Computed values

When the reaction Zn(C2H5)* + H* → Zn* + C2H6* on Ru(0001) precovered with 11.8 O per nm² (simulation cell of 1.02 nm² in the surface plane) is calculated with rev-vdW-DF2 (remark: the barrier may be too low, as DFT didn't follow the whole path; DFT didn't follow the whole path), the Zn-C separation at the saddle point for the dissociating bond is 2.14 Å, the transition-state C–H distance for the bond being formed is 1.65 Å, the modulus of the imaginary harmonic frequency of the transition structure on a rigid slab is 1182 cm-1, the net atomic Bader charges summed over the adsorbate in the transition state is 0.54 e and the ZPE correction to E_a,fwd is -0.06 eV.